compound, space group, case, method, remark, result
PtCoF6, R-3, "biaxial ε∥ = +1.6%, (10-10) plane", r2SCAN+rVV10, -, largest single-site spin moment (m_max) 2.702 μ_B
ZnCuSr2, Amm2, cell parameters taken from Sr2IrZn, HSE06 hybrid DFT, -, density of states within about 0.2 eV of the Fermi energy 0.570 states/eV per atom; average band velocity magnitude at EF 4.786 10⁵ m/s
MgTaIr2, Fm-3m, -, DFT (PBEsol), -, average volume per atom 15.3 Å3/atom
Hf2SrRa2O7, I4/mmm, -, MS2, doubtful: it includes the strain energy of another functional's geometry, formation energy per atom -3.36 eV/atom
LaIr2B2N, I4/mmm, +1.6% uniaxial strain along [001], SevenNet-0 (machine-learned potential), -, average volume per atom 13.2 Å3/atom
Zn2Mn6CN, Fm-3m, -, DFT (PBEsol), -, formation energy per atom -0.17 eV/atom
Zn3Ir2, R-3m, -, DFT (PBEsol), without LO-TO splitting, highest Γ-point phonon frequency 224 1/cm
CuTi3, Pm-3n, cell parameters taken from Ti3Au, DFT-LDA, -, density of states within about 0.2 eV of the Fermi energy 1.360 states/eV per atom